Computed values

| compound | case | functional | remark | NQCC C_Q for Ga-71 [MHz] | quadrupole asymmetry parameter η |
|---|---|---|---|---|---|
| a-InGaZnO4 (cooling rate 3 K/ps) | Ga atom (with a share of the trapped electrons; neighbours O at 1.87, 1.87 and 1.98 Å; nearest metal In at 2.60 Å; 1.51 Å from the defect) at an O vacancy holding one H (charge -1; as H on metal; the missing O was bonded to 2 In and 1 Ga; nearest metals Ga at 1.5 Å, In at 1.8 Å, In at 2.3 Å, Zn at 3.1 Å and Zn at 3.2 Å) | HSE06 on r²SCAN geometries | such values missed their lab check; a learned potential made the glass; it may ionize in a larger cell; metals trap two of the electrons, and in HSE06 such forms are almost never as stable as charge +1; the sign means little, as η is near 1 | -22.2 | 0.94 |